Simulation summary

At the LDA level, Al3Cu2Nb [P4/mmm] (remark: doubtful: it includes the strain energy of another functional's geometry) shows a formation energy per atom of -0.22 eV atom⁻¹. According to LDA, AlGa2In2N5 [R3m] has a formation energy per atom of -0.66 eV atom⁻¹. According to PBEsol, Cu2Rh3Ca2B4 [Fmmm] has a formation energy per atom of -0.27 eV atom⁻¹. According to PET-MAD-S 1.6 (machine-learned potential), Y2Ag2Te3Se [Cm] has a formation energy per atom of -1.19 eV atom⁻¹. According to r2SCAN, Ru2YLaSi2 [P4mm] has a formation energy per atom of -0.86 eV atom⁻¹. At the PET-MAD-S 1.6 (machine-learned potential) level, AuSrBaSb [F-43m] shows a formation energy per atom of -1.08 eV atom⁻¹. According to PET-MAD-S 1.6 (machine-learned potential), GaAg2Ca3 [Cmmm] has a formation energy per atom of -0.36 eV atom⁻¹. According to r2SCAN, SrMgPd6 [P4/mmm] has a formation energy per atom of -0.41 eV atom⁻¹.